First-principles data

We ran r²SCAN+rVV10 on tricarbonyl(trimethylenemethane)ruthenium adsorbed on a full inhibitor layer of trichloro(propyl)silane (bound by Si(nPr)Cl3 → SiC3H7Cl2* + Cl*; 1.7 per nm²), less one molecule per cell, on clean TiN(100) (1.78 nm² supercell) (remark: its electronic state is in doubt) and found that its shortest distance from the molecule's O to the surface's Ti is 2.44 Å, its height of the precursor's Ru above the undisturbed layer's top heavy atom is -1.8 Å and its net Bader charge of the adsorbed molecule is -0.07 e.

When trimethoxy(propyl)silane adsorbed on clean TiSi2(001) with the C54 structure (1.57 nm² supercell) is calculated with r²SCAN+rVV10 (remark: a lower, reacted state exists; includes a rearrangement of the surface; the slab has a lower form), the shortest distance from the molecule's O to the surface's Ti is 2.01 Å, the shortest distance from the molecule's Si to the surface's Si is 2.43 Å, the elongation of the molecule's most stretched Si-O bond on adsorption is 16 % and the net Bader charge of the adsorbed molecule is -0.62 e.

We ran r²SCAN+rVV10 on tricarbonyl(trimethylenemethane)ruthenium adsorbed on a full inhibitor layer of trimethoxy(propyl)silane (bound by Si(nPr)(OMe)3 + H* → SiC5H13O2* + CH4O; 2.0 per nm²), less one molecule per cell, on a-TiO2 with an OH site density of 4.1 sites/nm² (1.46 nm² supercell) (remark: one patch of a glass that a learned potential made) and found that its shortest distance from the molecule's O to the surface's Ti is 3.49 Å, its height of the precursor's Ru above the undisturbed layer's top heavy atom is 0.1 Å and its net Bader charge of the adsorbed molecule is -0.02 e.